Simulation summary

compound, space group, system, theory, result
MnGaGe, I4/mmm, "(001) surface, 11.5 Å film", SevenNet-0 (machine-learned potential), surface formation energy 0.4 J m-2
rhombohedral Sc2SbSe, "R-3m, rhombohedral", -, r²SCAN, "near-Fermi-level density of states (DOS, window half-width ≈ 0.2 eV) 0.456 states/eV per atom; average Fermi velocity 5.094 10⁵ m/s"